Simulation summary

formula  symmetry  case  theory  remark  result
α-cristobalite SiO2(101) with OSiMe3 and OH coverages of 2.4 and 2.4 nm⁻²  -  Cl atom (bonded to Mo; accepting an H bond from O; one of 2 alike) of intact adsorbed MoCl5, at a coverage of 0.61/nm²  r2SCAN ΔSCF on r2SCAN+rVV10 geometries  not checked against measurements; one of several forms of this termination  Cl 2p3/2 BE shift (reference: Cl attached to H in HCl vapor) -3.67 eV; initial-state contribution to the chlorine 2p3/2 chemical shift from chlorine bonded to hydrogen in HCl vapour -0.76 eV; core-hole screening part of the Cl 2p3/2 CLS relative to Cl bonded to H in an isolated HCl molecule -2.91 eV
4H-silicon carbide  -  complex formed by the C vacancy and Sc incorporated on the Si sublattice, 4H structure, charge state -1, at the carbon site coordinated by 4 Si at 1.88 to 1.90 Å and the silicon site coordinated by 4 C at 1.88 to 1.89 Å  r2SCAN meta-GGA  the ground state's spin is unsure; the vacancy's electrons may be shared out unevenly  q_Bader(Si) averaged over 4 atoms 3.3 Å from the defect center 2.74 e; Bader partial charge q on one silicon atom lying 3.4 Å from the defect center 2.73 e; q_Bader(C) averaged over 2 atoms 3.7 Å from the defect center -2.73 e; Bader partial charge q on one silicon atom lying 4.0 Å from the defect center 2.75 e
zinc selenide(111) surface  F-43m  19.6 Å thick slab, stepped cut, 8.02 × 8.02 Å surface cell, γ = 60°, Se atom 0.06 Å below the topmost atom on one of the two faces  r2SCAN meta-GGA  may depend on the slab's thickness  Bader charge -0.72 e; closest Se-Zn contact 2.349 angstrom
the reaction CH3OH* → CH3O* + H* on Si/Ti-terminated C54-TiSi2(131) (axes a < b < c)  -  -  harmonic transition-state theory on r2SCAN+rVV10//rev-vdW-DF2  the same calculation in rev-vdW-DF2 missed its lab check on barriers  log10 k_fwd (s⁻¹) at 200 °C 9.4; log10 k_fwd (s⁻¹) at 300 °C 10.1; log10 k_fwd (s⁻¹) at 400 °C 10.5; base-10 logarithm of the per-site reverse rate constant in s⁻¹ at 300 °C and unit coverages 2.7; base-10 logarithm of the reactive sticking coefficient at 300 °C 0.0
clean Si(111) surface in its 2×2 reconstruction with adatoms  -  band of the Si-Si stretch of SiH2 bonded to two Si (mixed with the Si-Si stretch of SiH3 bonded to Si; one mode per cell) at the reacting site after the step Si2H6(g) → Si2H5* + H* (at an adatom and the nearest rest atom (bare Si and bare Si)), cell area 1.5 nm²  r2SCAN+rVV10  not checked against measurements; the product may have lower forms  IR intensity per cell with the field normal to the surface 0.0 km/mol
amorphous Ga-Zn oxide (Ga:Zn = 1:1)  -  O atom (bonded to 3 Ga at 1.89 to 1.94 Å), defect-free, quenched sample 8  r2SCAN with semicore states  such values missed their lab check; a learned potential made the glass  C_Q(¹⁷O) 6.26 MHz
gaseous SbFCl2  -  name: dichlorofluoroantimony  binary-encounter-Bethe (BEB) theory on Hartree-Fock orbitals with an ωB97M-V threshold  this method missed its lab check  maximum total electron ionization cross section σ_max 10.4 Å²
excess Rh atom in non-crystalline Si2N2O  -  0 charge state, average over supercells  r2SCAN meta-GGA  a learned potential made the glass  QTAIM charge of Rh at the transition state of migration 0.00 e; N↑ − N↓ at the saddle point of migration 1 μ_B; d_min(Rh–X), X = any atom, migration saddle point 2.15 angstrom; strain energy of the glass at the transition state of migration 1.35 eV